Calculations on Ge3Sn5 (Cm, #8) with PBE yield an electronic DOS in a window of about ±0.4 eV centered on the Fermi energy of 0.107 states/eV per atom.